* Ge9Si in R3m, (0001)-plane biaxial strain: -3.6%: LDA (remark: doubtful: the gap is so narrow that the bands may be crossed or inverted) calculated smallest valence-to-conduction band gap at the same k-point 0.668 eV
* Ge5SiN8 in R-3m, -3.6% uniaxial strain along [1-100]: HSE06@PBE calculated band-gap energy 3.04 eV